Simulation summary

Calculations on polar o-Hf0.5Zr0.5O2 co-doped with cation-site Sc (3.12%) and anion-site H (1.56%) (zero stress, one Zr16Hf15ScO63H special quasirandom structure (SQS)) with r²SCAN+rVV10 (remark: not checked against measurements) yield an ε∞ (mean) of 4.90.
With r2SCAN, we obtain for HfO2:(Mg,Ta) in the polar Pca2₁ phase, on 3.12% and 6.25% of cation sites respectively (zero stress, one Hf29Ta2MgO64 special quasirandom structure (SQS)) (remark: not checked against measurements) an ε∞ (mean) of 4.73.
With r²SCAN+rVV10, we obtain for t-phase HfO2 (space group P42/nmc) with 6.25 cation% Ba and 6.25 cation% W (zero stress, one Hf28Ba2W2O64 special quasirandom structure (SQS)) (remark: not checked against measurements; the tetragonal cell is distorted, and is tetragonal only on average) an ε∞ (mean) of 4.81.
With LDA, we obtain for charge-compensated Gd-doped tetragonal Hf0.75Zr0.25O2 (P42/nmc) with Gd on 6.25% of cation sites and vacancies on 1.56% of O sites (zero stress, one Hf23Zr7Gd2O63 special quasirandom structure (SQS)) (remark: not checked against measurements) an ε∞ (mean) of 5.25.
Calculations on polar orthorhombic (Pca21) Hf0.75Zr0.25O2 with Ti on 6.25% of the cation sites (stress-free, one quasi-random Hf23Zr7Ti2O64 cell) with LDA (remark: not checked against measurements) yield an ε∞ (mean) of 5.39.
With r2SCAN, we obtain for monoclinic ZrO2 (P21/c) alloyed with Ga and V at 9.38% and 9.38% of the metal sites, respectively (zero stress, one Zr26Ga3V3O64 special quasirandom structure (SQS)) (remark: not checked against measurements) an ε∞ (mean) of 5.02.
Calculations on P42/nmc-phase HfO2 containing La on 12.5% of cation sites and compensating vacancies on 3.12% of O sites, with the dopants filling one adjacent cation plane after another normal to the polar phase's a axis (Hf28La4O62 cell at its equilibrium lattice parameters) with HSE06 (remark: not checked against measurements; the tetragonal cell is distorted, and is tetragonal only on average) yield an ε∞ (mean) of 4.36.
With r2SCAN, we obtain for tetragonal (P42/nmc) HfO2 with Ca on 6.25% of the cation sites and Ta on 12.5% of the cation sites (stress-free, one quasi-random Hf26Ta4Ca2O64 cell) (remark: not checked against measurements; the tetragonal cell is distorted, and is tetragonal only on average) an ε∞ (mean) of 4.66.